According to HISS, the TiZr2N(11-20) surface (P63/mmc) (6.3-Å-thick slab) has a work function of 3.00 eV.

At the DFT-r2SCAN level, the Ga3ZnCo4(110) surface (P4/mmm) (10.0-Å-thick slab) shows a work function of 4.88 eV.

At the rev-vdW-DF2 level, a 2D slab of TiZr3Se2Te6 (P2/m) (1L) shows a work function of 5.10 eV.

According to DFT-HSE06, the Sn6PtSr2(0001) surface (P-3m1) (12.0-Å-thick slab) has a work function of 4.31 eV.

According to MS0, a (010)-oriented film of dichromium boride (~7 Å thick) has a work function of 3.91 eV.

At the DFT-r2SCAN level, the (101) surface of Nb4MoGe3 (I4/mcm) (6.8 Å film) shows a work function of 4.02 eV.

At the DFT-r2SCAN level, a neutral missing S atom (site 2 of 3) in a sheet of Nb2MnS6 (supercell of 27 atoms) (remark: not the ground state; doubtful) shows a work function of 5.67 eV.

At the DFT (LDA) level, the Pt2PuSi2(100) surface (P4/nmm) (8.4-Å-thick slab) (remark: not the ground state) shows a work function of 4.51 eV.

According to DFT-r2SCAN, the CuPd(10-10) surface (R-3m) (9.3-Å-thick slab) has a work function of 4.81 eV.

At the r²SCAN+rVV10 level, the AlMo2Ti(110) surface (F-43m) (8.8-Å-thick slab) shows a work function of 4.56 eV.

At the DFT (LDA) level, the Au2Nb(10-10) surface (P6/mmm) (12.0-Å-thick slab) shows a work function of 5.64 eV.

According to DFT-HSE06, the Sn4NiPd(010) surface (P21/c) (7.0-Å-thick slab) (remark: doubtful: the cells may differ in a second way, such as a distortion that only some of them made, so their differences needn't come from the stated change) has a work function of 4.26 eV.

At the HISS level, the Hf4Sb2AsP(11-20) surface (P-3m1) (9.5-Å-thick slab) shows a work function of 4.07 eV.

At the DFT-r2SCAN level, the GaPt3Sc4(11-20) surface (R-3m) (6.9-Å-thick slab) shows a work function of 3.71 eV.

At the DFT-HSE06 level, the VNb5(100) surface (C2/m) (19.4-Å-thick slab) shows a work function of 3.65 eV.

According to DFT-PBEsol, a (11-20)-oriented film of AlW2 (around 13 Å thick, {110} surface in the parent cubic setting, substitutional Pt on the outermost Al sites) has a work function of 5.08 eV.

At the DFT-r2SCAN level, the Ir5Ta(010) surface (Cmmm) (5.8-Å-thick slab) shows a work function of 5.04 eV.

At the DFT-r2SCAN level, the CuPdHfSi2(100) surface (I-4m2) (3.8-Å-thick slab) shows a work function of 4.25 eV.

At the DFT-r2SCAN level, the (11-20) surface of MgB (R-3m) (9.4 Å film) shows a work function of 3.99 eV.

At the r²SCAN+rVV10 level, the ZnAu2Ni(110) surface (P4mm) (8.1-Å-thick slab) shows a work function of 4.94 eV.

According to r²SCAN+SOC, the AlZnZr2(100) surface (I4/mmm) (8.6-Å-thick slab) has a work function of 3.79 eV.

According to DFT-PBEsol, the (100) surface of Sc4FeCo3 (I4/mmm) (6.5 Å film) has a work function of 4.05 eV.

According to WC, the (111) surface of Zr3Sn (Pm-3m) (15.3 Å film) has a work function of 4.15 eV.

At the rev-vdW-DF2 level, the RuMo5Nb6(001) surface (Immm) (13.5-Å-thick slab) shows a work function of 4.87 eV.